Computed values

Compound	Case	Theory	Remark	E(+4/+2) − Ev, orthorhombic Hf₀.₅Zr₀.₅O₂ [eV]	E(+3/+2) − Ev, orthorhombic Hf₀.₅Zr₀.₅O₂ [eV]
(V_O + 2H) defect near the interface of orthorhombic Hf₀.₅Zr₀.₅O₂(100) on an amorphous SiO₂ layer	depth in a-SiO₂ = 5.7 Å, relative to interface 1	DFT (r2SCAN)	one site in one model; one charge is only metastable; the passivant doesn't stay bonded at the defect; includes a wider rearrangement of the stack; the same calculation in HSE06 missed its lab check	-0.11	-1.14